First-principles data

[PET-OMAD-S (machine-learned potential)] tetragonal intermetallic Ta2WMo (space group P4mm): ΔHf = -0.09 eV per atom
[DFT-HSE06] L12 Ni3Ge (space group Pm-3m), Cu substituting for Ge, 1 in 8 (remark: doubtful): substitution energy = -0.42 eV
[DFT-HSE06] triclinic Be2Ge2PSb2As (space group P1): theoretical band gap = 0.75 eV
[DFT-r2SCAN] tetragonal magnesium lanthanum germanide (Mg3La4Ge) (space group P4/mmm), lead at the magnesium position (14-fold site), 1 in 12: substitution energy = -1.44 eV
[DFT-PBEsol] chalcopyrite MgSiP2 (space group I-42d), Ca substituting for Mg, 1 in 10: substitution energy = -0.38 eV
[HSEsol] monoclinic hafnium copper germanide (Hf2CuGe) (space group P21/m), (100) slab, 9.9 Å film: E_vac − EF = 3.48 eV
[MS-B86bl] BaGa2Al4, (110) film, about 9 Å thick (on the ordered crystal's own axes) (remark: doubtful): D(E) averaged from about 0.2 eV below to about 0.2 eV above EF = 0.349 states/eV per atom
[DFT-r2SCAN] trigonal intermetallic BaSrZn6In (space group P3m1): calculated density = 6.117 g/cc, mean NN distance = 2.786 Å, length of lattice vector a = 6.066 Å, c-axis lattice parameter = 6.236 Å, mean Sr–neighbor distance (18 nearest neighbors) = 3.529 Å, mean Ba–neighbor distance (18 nearest neighbors) = 3.540 Å
[r2SCAN+D3(BJ)-ATM] triclinic SnAg2SrS3Se (space group P1), vanadium at the tin position, 1 in 4 (remark: doubtful: it includes the strain energy of another functional's geometry): substitution energy = -0.96 eV
[PET-OMat-S (machine-learned potential)] NbRh3 (space group Pm-3m), (311) surface, 5.8 Å film: surface energy = 2.58 J m-2
[HISS] tetragonal intermetallic Ca3Y (space group P4/nmm), (110) slab, 8.0 Å film: E_vac − EF = 2.71 eV
[DFT-r2SCAN] triclinic CuAg2AsO4 (space group P1), potassium at the silver position (8-fold site), 1 in 10: length of lattice vector a = 5.241 Å, length of lattice vector b = 5.096 Å, c-axis lattice parameter = 5.316 Å, per-atom volume change ΔV/V0 = 1.201 %
[DFT (LDA)] hexagonal intermetallic Zr5Ga4 (space group P63/mcm), lead at the gallium position (8-fold site), 1 in 16: D(E) averaged from about 0.4 eV below to about 0.4 eV above EF = 0.951 states/eV per atom
[optB88-vdW] orthorhombic Al5N2PSb2 (space group Imm2): D(E) averaged from about 0.4 eV below to about 0.4 eV above EF = 0.208 states/eV per atom
[DFT-r2SCAN] monoclinic intermetallic TiNb3Co7Cu (space group Cm): length of lattice vector a = 8.202 Å, length of lattice vector b = 4.736 Å, c-axis lattice parameter = 8.144 Å
[SevenNet-l3i5+D3(BJ) (machine-learned potential)] KAgSe (space group P4/nmm), neutral K vacancy, 24-atom cell, from the pure elements: energy of formation = 2.31 eV
[DFT-PBEsol] tetragonal intermetallic MgMnRh2 (space group P4/mmm), neutral rhodium antisite on the magnesium site, 32-atom cell: D(E) averaged from about 0.4 eV below to about 0.4 eV above EF = 0.839 states/eV per atom, total spin moment per cell = 0.000 μB, max. atomic spin moment ms = 3.433 μB
[DFT-HSE06] tetragonal strontium indium phosphide (SrInP) (space group P4/nmm), (100) slab, 4.3 Å film: theoretical band gap = 0.61 eV
[optB88-vdW] InSb5Se4Te5, neutral In-on-Te antisite (site 3 of 5) in a sheet, 30-atom cell (remark: doubtful): E_vac − EF = 4.31 eV
[r2SCAN+D3(BJ)] monoclinic copper ruthenium bromide (CuRuBr6) (space group C2/m): avg. interlayer spacing = 5.456 Å
[r2SCAN+SOC] hexagonal intermetallic Y3PtIn5 (space group P-62m), (10-10) slab, 6.4 Å film (remark: doubtful): D(E) averaged from about 0.2 eV below to about 0.2 eV above EF = 0.827 states/eV per atom
[DFT-PBEsol] trigonal niobium manganese oxide (Nb6Mn3O11) (space group P-3m1), neutral argon interstitial defect, 40-atom cell (remark: not the ground state; doubtful: the moment doesn't fit the electron count, so bands are partly filled on this k-mesh): total spin moment per cell = 29.65 μB, max. atomic spin moment ms = 4.284 μB
[AM05] Hf3Si2 (space group P4/mbm), Sn substituting for Si, 1 in 12: D(E) averaged from about 0.4 eV below to about 0.4 eV above EF = 0.669 states/eV per atom
[DFT-PBEsol] Co3Pt (space group I4/mmm), (100) surface, 9.0 Å film: magnetic moment per atom = 1.44 μ_B/atom
[DFT-HSE06] Sc6Al2O (space group Fm-3m), N substituting for O, 1 in 4: D(E) averaged from about 0.4 eV below to about 0.4 eV above EF = 0.768 states/eV per atom
[rVV10] lizardite-1T (Mg3H4Si2O9), two-dimensional (2D) nanosheet, 1 layer: cleavage energy Ecl = 0.63 J m-2
[DFT-r2SCAN] monoclinic Cd2ZnPbSSe3 (space group Pm): direction-averaged hole mass mh (harmonic mean) = 1.024 m_e
[OFR2] monoclinic francium silver fluoride (FrAgF5) (space group C2/m), (100) slab, 13.3 Å film: D(E) averaged from about 0.2 eV below to about 0.2 eV above EF = 0.075 states/eV per atom
[DFT-PBEsol] beta-WP2, magnesium at the tungsten position, 1 in 12: substitution energy = 1.84 eV
[HLE16] tetragonal radium strontium fluoride (RaSr2F6) (space group I4/mmm) (remark: doubtful): direction-averaged hole mass mh (harmonic mean) = 4.384 m_e
[DFT-r2SCAN] rhombohedral titanium molybdenum carbide (TiMoC) (space group R3m), sulfur at the carbon position (site 2 of 2), 1 in 8: D(E) averaged from about 0.4 eV below to about 0.4 eV above EF = 0.678 states/eV per atom
[DFT-r2SCAN] YSc3Sb4 (space group Cmmm): D(E) averaged from about 0.4 eV below to about 0.4 eV above EF = 0.145 states/eV per atom